monoclinic platinum thallium bismuth iodide (Pt4Tl2Bi3I3) (Cm), 2D sheet, thickness 1 layer by DFT (LDA) (remark: doubtful) -> ionization energy 5.0 eV
MoSeTe (Pmn21), sheet, 2 layers by r2SCAN+D3(BJ) (remark: doubtful) -> ionization energy 5.1 eV